formula	space group	method	remark	formation energy [eV per atom]
ZrWSe<sub>4</sub>	P2/m	vdW-DF-cx	doubtful: it includes the strain energy of another functional's geometry	-0.77
NaCaLaBr6	P3	DFT (r2SCAN)	-	-2.29
MgScAl<sub>6</sub>	P4/mmm	DFT (r2SCAN)	-	-0.22
CeP<sub>5</sub>	P2<sub>1</sub>/m	BEEF-vdW	doubtful	-0.55